{"formula": "triclinic Y2Ge2O7(0 0 1)", "sg": "P-1", "xc": "DFT (r2SCAN)", "adsorption energy of whole H2O in the try's functional [eV]": -1.08}